DFT results

When the reaction of adsorbed HfI₄ with adsorbed SiH₃ to adsorbed HfI₃ and adsorbed SiH₃I on Si-terminated HfSi(210) (axes b < c < a) is calculated with rev-vdW-DF2, the Hf-I separation at the saddle point for the dissociating bond is 4.01 Å, the I–Si distance in the transition state, forming bond is 3.02 Å, the absolute value of the transition-state imaginary frequency, frozen slab is 35 cm⁻¹, the net Bader charge on the adsorbate in the activated complex is -0.93 e and the ZPE difference between transition state and initial state is 0.02 eV.